Q: What does PBEsol give for Y3InS6 (space group R3)?
A: The static relative permittivity is 17.9.